crystal  symmetry  case  functional  remark  result
O_i near the HfO2/GaN(0001) interface  -  3.3 Å into the GaN from interface 1, the Ga face, (0001), of GaN against HfO2, bonded to 4 Ga at charge +2, bonded to 2 Ga + 1 N at charge 0  HISS  one site in one model; includes a wider rearrangement of the stack; the defect moves or rebonds away from this site; the same calculation in HSE06 missed its lab check  trap energy ET − EV for the +2/+1 transition, with respect to the GaN valence band 1.77 eV; trap energy ET − EV for the +1/0 transition, with respect to the GaN valence band 1.91 eV
amorphous In-Zn oxide (In:Zn = 1:3)  -  O atom (bonded to 2 In and 1 Zn; 3.25 Å from the defect) at an O vacancy holding two H (charge 0; as two H on metals; the missing O was bonded to 3 In and 1 Zn; nearest metals In at 1.7 Å, Zn at 2.3 Å, In at 2.4 Å, In at 2.7 Å and In at 3.6 Å)  LAK on r2SCAN geometries  such values missed their lab check; a learned potential made the glass  C_Q(¹⁷O) 4.46 MHz
wurtzite GaN  P63mc  Fe on Ga's site next to Mg on Ga's site, charge -1, Cs symmetry, local vibrational mode: the 2nd highest of 3, in a phonon gap  HSE06 at r2SCAN's lattice  its lab check passed, but had no case like this  harmonic wavenumber 372 cm^-1
vapor-phase conversion of Sn(CH3)4 and OH into Sn(CH2)(CH3)3 and H2O by an abstraction mechanism  -  -  transition-state theory with Eckart tunneling on ωB97M-V//ωB97X-D3(BJ)  -  log₁₀[k∞(100 °C)/(cm³ molec⁻¹ s⁻¹)] -12.1; log₁₀[k∞(200 °C)/(cm³ molec⁻¹ s⁻¹)] -12.1; log₁₀[k∞(300 °C)/(cm³ molec⁻¹ s⁻¹)] -12.0; log₁₀[k∞(400 °C)/(cm³ molec⁻¹ s⁻¹)] -11.9
monoclinic HfO2  P2_1/c, no. 14  defect pair of an interstitial Li atom and a Lu atom occupying a Hf lattice site, lowest formation energy configuration for each q  HSE  not checked against measurements  relaxation volume ΔV_rel of the 0 charge state 7.1 Å3; strain derivative of the formation energy in charge state 0 under tensile biaxial strain in the (001) plane -138 meV/%; strain derivative of the defect formation energy under uniaxial tension along [100], charge state 0 -67 meV/%
Ni2Al3  P-3m1  Y migration by the vacancy mechanism, on Ni's site, paired with a vacancy of Ni  r²SCAN  not checked against measurements; the host rearranges differently round the pair and the lone vacancy; in the lowest pair an atom of Al has filled the Ni vacancy and left its own site empty  impurity–vacancy binding energy (positive if attractive) 1.72 eV
amorphous Si3N4 functionalized with NH2 (4.3/nm²) and NH (4.3/nm²)  -  etch step (*N)2(*NH)SiF + HCl(g) → (*N)2SiClF···*NH2 (HCl adding across the Si-N back bond (to *NH)), reactive Si (initial bond lengths to F, N, N, N of 1.61, 1.70, 1.78, 1.82 Å), 1.16 nm² supercell  HSE06-D3(BJ)//r2SCAN+rVV10  not checked against measurements; a proton is already shared or passed in the adsorbed state; one patch of a glass that a learned potential made; one site of one small amorphous model; the surface is metastable, as it has a lower form  E_ads = E(surface + reactant) − E(surface) − E(reactant) -1.17 eV
α-quartz SiO2(0001) with a silanol number of 9.7 OH/nm² (all geminal)  -  etch step (*O)SiCl3 + HCl(g) + H2O(g) → *OH + H2O(g) + SiCl4(g) (HCl breaking the last Si-O back bond, with H2O as the proton's relay; once the site has reacted with 1 HCl), 1.44 nm² surface cell  transition-state theory on HSE06-D3(BJ)//r2SCAN+rVV10 with a CCSD(T) cluster correction  r2SCAN+rVV10 missed its lab check on barriers; a higher saddle may lie on the way; a proton is already shared or passed in the adsorbed state  log₁₀[k(25 °C)/s⁻¹] for reaction from the adsorbed complex -8.0; log₁₀[k(250 °C)/s⁻¹] for reaction from the adsorbed complex 1.5; log₁₀[k(600 °C)/s⁻¹] for reaction from the adsorbed complex 6.6
a-InZnO (In:Zn = 1:2)  -  O atom (bonded to 1 In and 3 Zn; 3.77 Å from the defect) at interstitial H (charge -1; as a hydroxyl; nearest metals Zn at 2.5 Å, In at 2.8 Å, Zn at 2.9 Å, Zn at 3.1 Å and In at 3.1 Å)  HSE06 on r2SCAN geometries  such values missed their lab check; a learned potential made the glass; it may ionize in a larger cell; metals trap two of the electrons, and in HSE06 such forms are almost never as stable as charge +1  C_Q(¹⁷O) 1.28 MHz
bare cubic TaN(100), distorted  -  surface Ta atom (bonded to H and 5 N; 0.7 Å below the adsorbate-free surface's top heavy atom; one of 2 alike) beside intact adsorbed SiH2(NEt2)2, coverage 0.65 per nm²  r2SCAN ΔSCF on r2SCAN+rVV10 geometries  its lab check passed, but had no case like this; the thin slab distorts; the surface is metastable, as it has a lower form; the slab is probably too thin, so it may be 0.4 eV off  Ta 4f7/2 BE shift from the substrate signal -0.30 eV; Ta 4f7/2 initial-state shift vs. the substrate line -0.43 eV; relaxation contribution to the Ta 4f7/2 chemical shift with respect to the substrate peak 0.13 eV
InAs (F-43m) with Al on 3.12% of the In sites (5.6×10²⁰ cm⁻³)  -  periodic array of neutral dopants, at the undoped r2SCAN+rVV10 lattice, no spin-orbit coupling  LAK on r2SCAN geometries  the same calculation in HSE06 missed its lab check  theoretical doping-induced band gap change between the host-like band edges 0.024 eV
Co at the Σ9 (221)[1-10] symmetric tilt boundary in face-centred cubic Rh  -  areal solute density 1.15 atoms/nm²  RPBE  the same calculation in r2SCAN missed its lab check  E_seg at the most stable site (reference: most stable site in bulk Rh, negative = bound) -0.11 eV
near-interfacial arsenic vacancy in the Al2O3/In0.5Ga0.5As(110) system  -  5.0 Å into the In0.5Ga0.5As from interface 1, the upper (110) face of In0.5Ga0.5As against Al2O3, at a site bonded to 2 Ga + 2 In, Fermi level at the VBM of In0.5Ga0.5As, against grey As  HISS  one site in one model; includes a wider rearrangement of the stack; not checked against measurements  defect formation energy in charge state +1 2.49 eV; defect formation energy in charge state -1 4.08 eV
glassy Na2Si2O5  -  one triplet O2 molecule, bottleneck geometry for a single cell: centre to nearest atom of the empty glass 0.59 Å, shortest guest–glass separation O···O 2.21 Å  rev-vdW-DF2 on r2SCAN+rVV10 geometries  not checked against measurements; a learned potential made the glass; bonds of the glass change; the search can miss sites where the gas takes an electron or reacts; a lower path may be missing  energy barrier for permeation from the gas phase to the highest saddle point on the most favourable path through the glass 1.33 eV; activation energy for diffusion, from the most stable site to the top of the easiest path through the glass 1.12 eV
tellurobismuthite (Bi2Te3)  -  Ag atom occupying a Bi lattice site, each chemical potential set to the energy per atom of the pure element  rev-vdW-DF2 with HSE06 band edges  not checked against measurements  formation energy with the Fermi level at midgap 1.02 eV; favoured charge state with the Fermi energy at the middle of the band gap -2 e
gas-phase oxygen transfer Ir(hfac)(CO) + N2O → IrO(hfac)(CO) + N2  -  hfac: hexafluoroacetylacetonate  PBE0-D3(BJ)//ωB97X-D3(BJ)  the same calculation in ωB97M-V missed its lab check on activation energies; strong spin-orbit coupling is left out; a far lower saddle may exist  enthalpic barrier at 298 K from infinitely separated reactants along the singlet reaction path 2.5 kJ mol⁻¹
amorphous In2O3  -  In atom (bonded to 5 O; 3.55 Å from the defect) at an O vacancy holding one H (charge +1; as H on metal; the missing O was bonded to 4 In; nearest metals In at 2.1 Å, In at 2.1 Å, In at 2.4 Å, In at 2.5 Å and In at 3.5 Å)  r²SCAN  such values missed their lab check, which had only other elements; a learned potential made the glass  C_Q (e²qQ/h) of ¹¹⁵In 233 MHz; asymmetry parameter η of the electric field gradient tensor 0.39
otherwise adsorbate-free AlN(10-10) surface  -  reaction Ga(CH3)2* + H* → GaCH3* + CH4(g) (elimination from an adsorbed fragment; the group's CH3 leaves with the other site's H) at two bonded surface atoms (Al-H and N-Ga(CH3)2), 1.23 nm² surface cell  r2SCAN+rVV10  not checked against measurements; the surface rearranged as it relaxed  ΔE_rxn (separated products) 0.90 eV; reaction energy ΔE before by-product desorption, products adsorbed 0.53 eV; desorption energy of the gaseous product 0.37 eV
gaseous IrCl3  -  at 10 Pa with 100 Pa N2 as the bath gas  ωB97M(2)//PBE0-D3(BJ)  not checked against measurements; an entropy counts only the lowest spin's states; a ground state's spin is unsure  log10 of the thermodynamic equilibrium fraction of formula units found as monomers at T = 100 °C -10.5; log10 of the thermodynamic equilibrium fraction of formula units found as monomers at T = 200 °C -6.7; log10 of the thermodynamic equilibrium fraction of formula units found as monomers at T = 300 °C -4.2; log10 of the thermodynamic equilibrium fraction of formula units found as monomers at T = 400 °C -2.5
Ni3Si (nickel silicide)  Pm-3m, no. 221  vacancy-mediated migration of Ge, starting pair Ge_Ni–V_Ni, lowest pair with Ge at Si's site, elemental or spontaneous-vacancy rich limits, no competing compounds  r²SCAN  this method missed its lab check; an upper bound; diffusion in real samples may be far faster  activation energy of diffusion with equilibrium vacancies, Ni-rich 2.38 eV; activation energy of diffusion with equilibrium vacancies, Si-rich 1.80 eV
Pt(acac)2 + O → Pt(CH3C(O)CHC(CH2)O)(acac) + OH in the gas phase  -  acac: acetylacetonate  r2SCAN-D4//ωB97X-D3(BJ)  the same calculation in ωB97M-V missed its lab check on activation energies  enthalpic barrier at 298 K from infinitely separated reactants along the triplet reaction path -28.5 kJ mol⁻¹
cubic Sc2O3  -  defect pair of an interstitial H atom and a Zr atom occupying a Sc lattice site, charge 0, on the Sc site with 6 O at 2.08 to 2.16 Å, atom: O with 1 Zr at 2.07 Å and 3 Sc at 2.10 to 2.17 Å, 2.1 Å from the defect  HSE06 ΔSCF on r2SCAN geometries  such values missed their lab check  O 1s core-level binding energy shift from the defect-free crystal 0.34 eV
bare hexagonal La2O3(0001)  -  O atom (bonded to Ru) of intact adsorbed RuO4, coverage 0.83 per nm²  r2SCAN+rVV10  -  r(O-Ru) 1.70 Å; z coordinate relative to the highest non-hydrogen atom of the slab without adsorbate 3.9 Å
diamond cubic Si  -  defect pair of a Si interstitial and As on a lattice site, spin state with total moment 0 μB for defect charge +1 and 1 μB for defect charge 0  r²SCAN  it has rearranged away from the named sites; this method missed its lab check  (+/0) defect level above the top of the valence band 0.13 eV; (+/0) defect level below the bottom of the conduction band 0.65 eV
adsorbate-free monoclinic ZrO2(001)  -  etch step *ZrF3 + HF(g) → *ZrF3-F + H (on 1 F) (HF splitting its H-F bond; once the site has reacted with 3 HF), 1.07 nm² surface cell  r2SCAN+rVV10  the surface is metastable, as it has a lower form; so low a frequency is only rough  lower limit of the transition-state imaginary vibrational frequency 99 cm^-1
amorphous In-Ga-Zn-O (In:Ga:Zn = 2:1:2)  -  Zn atom (bonded to 5 O; 2.49 Å from the defect) at interstitial H (charge +1; as a hydroxyl; nearest metals Zn at 2.3 Å, Ga at 2.5 Å, Zn at 2.5 Å, In at 2.7 Å and Ga at 2.9 Å)  LAK on r2SCAN geometries  such values missed their lab check; a learned potential made the glass  C_Q(⁶⁷Zn) 28.4 MHz
MFM capacitor at V = 0 (film: Pca21 Hf0.5Zr0.5O2 (001), both electrodes: Mo (110))  -  8 cation planes thick, ordered alloy, bcc Mo strained to fit the film, abrupt single-domain model, polarization counted from cubic fluorite, with Hf in place of all the outermost cations at its top interface, polarized toward the top interface  PBEsol on r2SCAN+rVV10 geometries  the same calculation in HSE06 missed its lab check  conduction-band offset from the electrode Fermi level (P away from the interface) 1.32 eV; conduction-band offset from the electrode Fermi level (P toward the interface) 1.29 eV; hole injection barrier at the electrode from which the polarization points away 2.71 eV; hole barrier height for polarization directed toward the interface 2.75 eV
α-Al2O3  -  defect pair of a La atom occupying an Al lattice site and a La atom occupying an Al lattice site, lowest formation energy configuration for each q  HSE  the supercell may bias an open shell's anisotropy; not checked against measurements  shift of the defect formation energy on -1.5% hydrostatic volume change, q = -1, Fermi level pinned at the valence band maximum 941 meV; change in defect formation energy at -2% biaxial strain in the (001) plane for charge state -1, with the Fermi level at the VBM 2465 meV; formation enthalpy change of the defect in charge state -1 with uniaxial loading along [100] to -1% strain, preferred orientation, Fermi energy at the valence-band edge 381 meV; formation enthalpy change of the defect in charge state -1 with uniaxial loading along [100] to +1% strain, preferred orientation, Fermi energy at the valence-band edge -506 meV
Ru(10-10) whose terrace holds 1.1 F atoms per nm²  -  etch step *Ru + *F → RuF(g) (the Ru is an adatom, and takes F from the terrace), 0.92 nm² surface cell  transition-state theory on r2SCAN+rVV10  not checked against measurements; its electronic state is in doubt; r2SCAN+rVV10's magnetism here may be an artefact; the products lie above the transition state; the saddle may be that of another motion  lg(k/s⁻¹) for passage over the barrier at 25 °C 9.1; lg(k/s⁻¹) for passage over the barrier at 250 °C 10.6; lg(k/s⁻¹) for passage over the barrier at 600 °C 11.4
gaseous Ru(CO)3(tBu-dad)  -  name: tricarbonyl(1,4-di-tert-butyl-1,4-diazabutadiene)ruthenium  binary-encounter-Bethe (BEB) theory on Hartree-Fock orbitals with an ωB97M-V threshold  not checked against measurements  Maxwell-averaged electron ionisation rate coefficient ⟨σv⟩ at Te = 2 eV 1.8e-15 m³/s; Maxwell-averaged electron ionisation rate coefficient ⟨σv⟩ at Te = 3 eV 9.4e-15 m³/s
HfZrO4 (hafnium zirconium oxide)  Pc, no. 7  W atom occupying a Hf lattice site, polar orthorhombic phase, Hf and Zr in alternate (001) planes, charge -2, spin 1, about C1 symmetry, nucleus: Zr with 7 O at 2.04 to 2.27 Å, 3.42 Å from the atom with the most spin  HSE  hardly checked against measurements for such a metal; this charge is never the stable one; the isotropic part lacks core polarization  axial hyperfine parameter b of ⁹¹Zr (defined by A∥ = a + 2b) 0.46 MHz
amorphous In-Ga-Zn oxide (In:Ga:Zn = 2:3:1)  -  O atom (of a hydroxyl; neighbours In at 2.19 Å (which has 6 O), In at 2.20 Å (6 O), In at 2.32 Å (5 O); H at 1.005 Å; 1.01 Å from the defect) at interstitial H (charge +1; as a hydroxyl; nearest metals Ga at 2.6 Å, Zn at 2.6 Å, In at 2.7 Å, In at 2.7 Å and In at 2.7 Å), 1 eV broadening, energy scale calibrated to ZnO's measured peak  r2SCAN with a full core hole  such values missed their lab check; a learned potential made the glass; the structure isn't a minimum in HSE06; includes a lasting rearrangement of the glass  O K-edge absorption threshold (taken at a cross-section of 0.25 Mb) 533.18 eV; O K-edge absorption centroid position in the 528–548 eV window 539.43 eV; O K-edge XANES peak energy (peak 1 of 3) 534.3 eV; hν at the 2nd of 3 O K-edge absorption maxima 539.3 eV; energy position of peak 3 of 3 in the O K-edge absorption spectrum 545.1 eV